Simulation summary

* amorphous SiO2 on amorphous InGaZnO4 (model 2), In atom (bonded to 5 O at 2.08 to 2.24 Å; 6.5 Å into the amorphous InGaZnO4 from the interface) in a stack: hybrid DFT (HSE06) (remark: one small model of the interface) ground-state In partial charge from intrinsic atomic orbitals 1.17 e